Calculated properties

r2SCAN run on Li2CdSn [Fm-3m] finished: net magnetization = 0.00 μB per atom